Calculations on Rh₂UO₆ (No. 136) with r2SCAN yield a formation energy of -2.0 eV/atom. With phonons alone in r2SCAN, at 300 K, we obtain for Mg2RuSi2 (C2/m) an electronic mean free path ℓ at room temperature from r²SCAN, with any spin–orbit coupling correction included of 6.9 nm and a phonon-limited electrical resistivity at room temperature (r2SCAN, including any spin-orbit correction) of 30.61 uOhm cm. With r2SCAN, we obtain for K₂SnSb (No. 57) a net spin moment of 0.0 μ_B/atom. With r2SCAN, at 0 K, by one route, we obtain for MgZn₄Se₅ (No. 82) a spontaneous polarization of 0 μC cm⁻². With r2SCAN, from the optical spectrum, we obtain for Ru₃IrO₈ (No. 71) a plasma frequency of the Drude term of 2.55 eV. Calculations on a (0001)-oriented surface of KLi₂P (No. 191) with r2SCAN yield a surface energy per unit area of 0.5 J m⁻². Calculations on perovskite SrHfS₃ (No. 62) with r2SCAN yield a splitting between the lowest and next conduction bands at the conduction band minimum of 0.01 eV, a minimum splitting between the top two valence bands near the VBM of 0.00 eV, a smallest principal effective mass of holes of 0.50 mₑ, a m_h* along the heaviest direction of 0.88 mₑ, a depth of the highest opposite-spin valence state below the valence band maximum of 0.00 eV and a splitting between the top two valence bands at the VBM of 0.04 eV. Calculations on beta-InSe with rev-vdW-DF2 yield a net spin moment of 0.0 μ_B/atom. Calculations on Y₄AgZn₃ (No. 166) with r2SCAN+rVV10 yield a ρ of 6.05 g cm⁻³, an E_compound − E_competing phases of 5 meV/atom, a crystal binding energy relative to isolated atoms of 3.56 eV/atom and a N(E_F) of 0.76 per eV per atom. Calculations on YU₂Ni₉ (No. 166) with r2SCAN yield a formation energy of -0.3 eV/atom. With r2SCAN, we obtain for Sc₃Sb₂Se (No. 164) a formation energy of -1.3 eV/atom. With r2SCAN+rVV10, we obtain for PbLa2O2 (I4/mmm) a shear modulus of 33 GPa and a Young's modulus E of 83 GPa.